Computed values

According to a learned potential, which relaxed it where DFT didn't, potassium sodium oxide (KNaO) (space group No. 215) has a relaxed volume (MLIP only) of 17.55 Å^3/atom, a ΔE_f (MLIP-only relaxation) of -1.250 eV/atom and an energy above hull after MLIP-only relaxation of 61 meV per atom.

According to a learned potential, which relaxed it where DFT didn't, calcium nickel silicide (CaNi4Si4) (space group No. 87) has a relaxed volume (MLIP only) of 14.54 Å^3/atom, a ΔE_f (MLIP-only relaxation) of -0.496 eV/atom and an energy above hull after MLIP-only relaxation of 58 meV per atom.

At the the learned potential PET-OMATPES, at its own relaxed structure and not DFT's level, lithium chromium selenide (LiCrSe2) (space group No. 164) shows a relaxed volume (MLIP only) of 17.78 Å^3/atom, a ΔE_f (MLIP-only relaxation) of -1.107 eV/atom and an energy above hull after MLIP-only relaxation of 76 meV per atom.

According to the learned potential PET-MAD, at its own relaxed structure and not DFT's, Cs4K2Os2O11 (space group Amm2) has a relaxed volume (MLIP only) of 19.43 Å^3/atom, a ΔE_f (MLIP-only relaxation) of -1.555 eV/atom and an energy above hull after MLIP-only relaxation of -61 meV per atom.

At the a learned potential, which relaxed it where DFT didn't level, Li2TeO4 (space group Pnnm) shows a relaxed volume (MLIP only) of 10.47 Å^3/atom, a ΔE_f (MLIP-only relaxation) of -1.720 eV/atom and an energy above hull after MLIP-only relaxation of 48 meV per atom.

At the the learned potential PET-OMATPES, at its own relaxed structure and not DFT's level, Pb2FeCrO6 (space group R3) shows a relaxed volume (MLIP only) of 12.01 Å^3/atom, a ΔE_f (MLIP-only relaxation) of -1.540 eV/atom and an energy above hull after MLIP-only relaxation of 105 meV per atom.

According to the learned potential PET-MAD, at its own relaxed structure and not DFT's, sodium tantalum oxide (NaTaO2) (space group No. 187) has a relaxed volume (MLIP only) of 10.92 Å^3/atom, a ΔE_f (MLIP-only relaxation) of -2.471 eV/atom and an energy above hull after MLIP-only relaxation of 9 meV per atom.